First-principles data

* ordered Ba0.5Sr0.5Zr0.5Ti0.5O3 (Pmm2, #25): DFT (PBEsol) (remark: doubtful: the cell and its end members may not have kept one structure) energy of mixing from BaSrTi2O6 and BaSrZr2O6 in the Pmm2 structure 13.28 meV/atom